Calculated properties

Task: estimate the vdW-DF-cx result for Ge2Se3 (R-3m, #166).
Answer: formation energy per atom -0.22 eV per atom